Simulation summary

CH2NH adsorbed on Si-terminated CoSi2(111) by optB88-vdW//rev-vdW-DF2 (remark: the same calculation in rev-vdW-DF2 missed its lab check on binding energies) -> G_ads (harmonic), 10 Pa, 200 °C -0.21 eV, G_ads (harmonic), 10 Pa, 300 °C 0.07 eV, G_ads (harmonic), 10 Pa, 400 °C 0.34 eV
CH3CH2CH2CH3 adsorbed on Si-terminated ZrSi2(021) (axes c < a < b) by r²SCAN+rVV10//rev-vdW-DF2 (remark: the same calculation in rev-vdW-DF2 missed its lab check on binding energies) -> G_ads (harmonic), 10 Pa, 200 °C 0.75 eV, G_ads (harmonic), 10 Pa, 300 °C 0.97 eV, G_ads (harmonic), 10 Pa, 400 °C 1.18 eV
cyclo-C(CH2CH3)CH2CH2CH2CH adsorbed on Ni(111) by rev-vdW-DF2 (remark: this method missed its lab check on binding energies) -> G_ads (harmonic), 10 Pa, 200 °C 0.23 eV, G_ads (harmonic), 10 Pa, 300 °C 0.52 eV, G_ads (harmonic), 10 Pa, 400 °C 0.80 eV
adsorbed cyclo[CH2CH2CH2CHCH] on the Ru/Si-terminated CsCl-type RuSi(110) surface by r²SCAN+rVV10//rev-vdW-DF2 (remark: the same calculation in rev-vdW-DF2 missed its lab check on binding energies) -> G_ads (harmonic), 10 Pa, 200 °C 0.17 eV, G_ads (harmonic), 10 Pa, 300 °C 0.44 eV, G_ads (harmonic), 10 Pa, 400 °C 0.71 eV
SiCl2I2 on the Mo/Si-terminated (110) surface of tetragonal MoSi2 by optB88-vdW//rev-vdW-DF2 (remark: the same calculation in rev-vdW-DF2 missed its lab check on binding energies) -> G_ads (harmonic), 10 Pa, 200 °C -1.44 eV, G_ads (harmonic), 10 Pa, 300 °C -1.17 eV, G_ads (harmonic), 10 Pa, 400 °C -0.91 eV
C2H2/Mo(111) adsorption system by r²SCAN+rVV10//rev-vdW-DF2 (remark: the same calculation in rev-vdW-DF2 missed its lab check on binding energies) -> G_ads (harmonic), 10 Pa, 200 °C -2.59 eV, G_ads (harmonic), 10 Pa, 300 °C -2.33 eV, G_ads (harmonic), 10 Pa, 400 °C -2.07 eV
Al(CH3)2Cl adsorbed on Al/Ir-terminated IrAl(110) by RPBE//rev-vdW-DF2 (remark: the same calculation in rev-vdW-DF2 missed its lab check on binding energies) -> G_ads (harmonic), 10 Pa, 200 °C 0.57 eV, G_ads (harmonic), 10 Pa, 300 °C 0.86 eV, G_ads (harmonic), 10 Pa, 400 °C 1.14 eV
Al(CH3)Cl2/Ru(0001) adsorption system by optB88-vdW//rev-vdW-DF2 (remark: the same calculation in rev-vdW-DF2 missed its lab check on binding energies; a bond is so stretched that an adsorbate may be little more than its pieces; some starts fell apart, so it may be short-lived) -> G_ads (harmonic), 10 Pa, 200 °C -1.03 eV, G_ads (harmonic), 10 Pa, 300 °C -0.78 eV, G_ads (harmonic), 10 Pa, 400 °C -0.52 eV
SiH3Cl/RhSi(011) (MnP-type, Si-terminated, axes b < a < c) by r²SCAN+rVV10//rev-vdW-DF2 (remark: the same calculation in rev-vdW-DF2 missed its lab check on binding energies; some starts fell apart, so it may be short-lived) -> G_ads (harmonic), 10 Pa, 200 °C 0.46 eV, G_ads (harmonic), 10 Pa, 300 °C 0.70 eV, G_ads (harmonic), 10 Pa, 400 °C 0.93 eV
AlH2(Me-amd) adsorbed on Al-terminated θ-CuAl2(001), Me-amd: N,N'-dimethylacetamidinate by rev-vdW-DF2 (remark: this method missed its lab check on binding energies) -> G_ads (harmonic), 10 Pa, 200 °C -0.50 eV, G_ads (harmonic), 10 Pa, 300 °C -0.15 eV, G_ads (harmonic), 10 Pa, 400 °C 0.20 eV
AlCpI2 adsorbed on Al/Ni-terminated NiAl(110) by rev-vdW-DF2 (remark: this method missed its lab check on binding energies; some starts fell apart, so it may be short-lived) -> G_ads (harmonic), 10 Pa, 200 °C -0.59 eV, G_ads (harmonic), 10 Pa, 300 °C -0.32 eV, G_ads (harmonic), 10 Pa, 400 °C -0.05 eV
SiO* on Al-terminated RuAl(100) by rev-vdW-DF2 (remark: this method missed its lab check on binding energies) -> G_ads (harmonic), 10 Pa, 200 °C -1.27 eV, G_ads (harmonic), 10 Pa, 300 °C -1.02 eV, G_ads (harmonic), 10 Pa, 400 °C -0.77 eV
SiF3I on Ni/Si-terminated NiSi(111) by r²SCAN+rVV10//rev-vdW-DF2 (remark: the same calculation in rev-vdW-DF2 missed its lab check on binding energies) -> G_ads (harmonic), 10 Pa, 200 °C 0.78 eV, G_ads (harmonic), 10 Pa, 300 °C 1.02 eV, G_ads (harmonic), 10 Pa, 400 °C 1.26 eV
CH3CHCH2 adsorbed on Co/Si-terminated CoSi(100) by optB88-vdW//rev-vdW-DF2 (remark: the same calculation in rev-vdW-DF2 missed its lab check on binding energies) -> G_ads (harmonic), 10 Pa, 200 °C 0.02 eV, G_ads (harmonic), 10 Pa, 300 °C 0.29 eV, G_ads (harmonic), 10 Pa, 400 °C 0.55 eV
adsorbed CH3CHNCH3 on Sc–Si-terminated ScSi(010) (lattice constants ordered c < a < b) by rev-vdW-DF2 (remark: this method missed its lab check on binding energies; the program warned about an electronic state) -> G_ads (harmonic), 10 Pa, 200 °C -0.30 eV, G_ads (harmonic), 10 Pa, 300 °C -0.03 eV, G_ads (harmonic), 10 Pa, 400 °C 0.23 eV
cyclo[CH2CH2CH2CHCH] adsorbed on W(110) by r²SCAN+rVV10//rev-vdW-DF2 (remark: the same calculation in rev-vdW-DF2 missed its lab check on binding energies) -> G_ads (harmonic), 10 Pa, 200 °C -1.02 eV, G_ads (harmonic), 10 Pa, 300 °C -0.73 eV, G_ads (harmonic), 10 Pa, 400 °C -0.45 eV
CH3NCH2 adsorbed on Al/Co-terminated CoAl(110) by optB88-vdW//rev-vdW-DF2 (remark: the same calculation in rev-vdW-DF2 missed its lab check on binding energies) -> G_ads (harmonic), 10 Pa, 200 °C -0.54 eV, G_ads (harmonic), 10 Pa, 300 °C -0.26 eV, G_ads (harmonic), 10 Pa, 400 °C 0.02 eV
Si-terminated HfSi(210) slab with SiHCl3 adsorbed (bulk axes b < c < a) by r²SCAN+rVV10//rev-vdW-DF2 (remark: the same calculation in rev-vdW-DF2 missed its lab check on binding energies; some starts fell apart, so it may be short-lived) -> G_ads (harmonic), 10 Pa, 200 °C -0.48 eV, G_ads (harmonic), 10 Pa, 300 °C -0.22 eV, G_ads (harmonic), 10 Pa, 400 °C 0.03 eV
AlI* on Al-terminated Al3Ta(110) by RPBE//rev-vdW-DF2 (remark: the same calculation in rev-vdW-DF2 missed its lab check on binding energies; the surface itself rearranges; some starts fell apart, so it may be short-lived) -> G_ads (harmonic), 10 Pa, 200 °C 0.02 eV, G_ads (harmonic), 10 Pa, 300 °C 0.27 eV, G_ads (harmonic), 10 Pa, 400 °C 0.51 eV
Al(Me-amd)(CH3)2 adsorbed on Co(0001), Me-amd: N,N'-dimethylacetamidinate by optB88-vdW//rev-vdW-DF2 (remark: the same calculation in rev-vdW-DF2 missed its lab check on binding energies) -> G_ads (harmonic), 10 Pa, 200 °C -0.08 eV, G_ads (harmonic), 10 Pa, 300 °C 0.27 eV, G_ads (harmonic), 10 Pa, 400 °C 0.60 eV
O2* on Si-terminated NbSi2(10-12) by RPBE//rev-vdW-DF2 (remark: the same calculation in rev-vdW-DF2 missed its lab check on binding energies; some starts fell apart, so it may be short-lived) -> G_ads (harmonic), 10 Pa, 200 °C -0.78 eV, G_ads (harmonic), 10 Pa, 300 °C -0.54 eV, G_ads (harmonic), 10 Pa, 400 °C -0.30 eV
cod adsorbed on Ir(211), cod: 1,5-cyclooctadiene by r²SCAN+rVV10//rev-vdW-DF2 (remark: the same calculation in rev-vdW-DF2 missed its lab check on binding energies) -> G_ads (harmonic), 10 Pa, 200 °C -2.34 eV, G_ads (harmonic), 10 Pa, 300 °C -2.04 eV, G_ads (harmonic), 10 Pa, 400 °C -1.75 eV
SiO adsorbed on Si-terminated PtSi(011) (axes b < a < c) by r²SCAN+rVV10//rev-vdW-DF2 (remark: the same calculation in rev-vdW-DF2 missed its lab check on binding energies) -> G_ads (harmonic), 10 Pa, 200 °C -1.75 eV, G_ads (harmonic), 10 Pa, 300 °C -1.50 eV, G_ads (harmonic), 10 Pa, 400 °C -1.25 eV
Al(CH3)2I* on Al-terminated Al3Ti(110) by r²SCAN+rVV10//rev-vdW-DF2 (remark: the same calculation in rev-vdW-DF2 missed its lab check on binding energies; an adsorbate has partly split; some starts fell apart, so it may be short-lived) -> G_ads (harmonic), 10 Pa, 200 °C 0.00 eV, G_ads (harmonic), 10 Pa, 300 °C 0.28 eV, G_ads (harmonic), 10 Pa, 400 °C 0.55 eV
N2H4/Pt(111) adsorption system by RPBE//rev-vdW-DF2 (remark: the same calculation in rev-vdW-DF2 missed its lab check on binding energies) -> G_ads (harmonic), 10 Pa, 200 °C 0.47 eV, G_ads (harmonic), 10 Pa, 300 °C 0.71 eV, G_ads (harmonic), 10 Pa, 400 °C 0.94 eV
BH2N(C(CH3)(NCH(CH3)2))(CH(CH3)2) adsorbed on Cu(111) by rev-vdW-DF2 (remark: this method missed its lab check on binding energies) -> G_ads (harmonic), 10 Pa, 200 °C 0.49 eV, G_ads (harmonic), 10 Pa, 300 °C 0.82 eV, G_ads (harmonic), 10 Pa, 400 °C 1.14 eV
MoOCl3* on Si-terminated Mo3Si(110) by rev-vdW-DF2 (remark: this method missed its lab check on binding energies) -> G_ads (harmonic), 10 Pa, 200 °C -1.65 eV, G_ads (harmonic), 10 Pa, 300 °C -1.33 eV, G_ads (harmonic), 10 Pa, 400 °C -1.01 eV
CH3CH2CH2CH3 adsorbed on the Si-terminated (112) surface of tetragonal WSi2 by r²SCAN+rVV10//rev-vdW-DF2 (remark: the same calculation in rev-vdW-DF2 missed its lab check on binding energies) -> G_ads (harmonic), 10 Pa, 200 °C 0.71 eV, G_ads (harmonic), 10 Pa, 300 °C 0.93 eV, G_ads (harmonic), 10 Pa, 400 °C 1.14 eV
IrCl(CO)3 adsorbate on IrSi(011) with Si termination, indexed with axes b < a < c by RPBE//rev-vdW-DF2 (remark: the same calculation in rev-vdW-DF2 missed its lab check on binding energies; some starts fell apart, so it may be short-lived) -> G_ads (harmonic), 10 Pa, 200 °C -0.16 eV, G_ads (harmonic), 10 Pa, 300 °C 0.12 eV, G_ads (harmonic), 10 Pa, 400 °C 0.40 eV
SiH3OCH(CH3)2 adsorbed on the Si-terminated C54 TiSi2(111) surface by rev-vdW-DF2 (remark: this method missed its lab check on binding energies) -> G_ads (harmonic), 10 Pa, 200 °C 0.62 eV, G_ads (harmonic), 10 Pa, 300 °C 0.89 eV, G_ads (harmonic), 10 Pa, 400 °C 1.15 eV
CH3I on Al/Sc-terminated Al3Sc(111) by optB88-vdW//rev-vdW-DF2 (remark: the same calculation in rev-vdW-DF2 missed its lab check on binding energies) -> G_ads (harmonic), 10 Pa, 200 °C 0.29 eV, G_ads (harmonic), 10 Pa, 300 °C 0.51 eV, G_ads (harmonic), 10 Pa, 400 °C 0.72 eV
CH2CNH/Rh(111) adsorption system by RPBE//rev-vdW-DF2 (remark: the same calculation in rev-vdW-DF2 missed its lab check on binding energies) -> G_ads (harmonic), 10 Pa, 200 °C 0.17 eV, G_ads (harmonic), 10 Pa, 300 °C 0.46 eV, G_ads (harmonic), 10 Pa, 400 °C 0.74 eV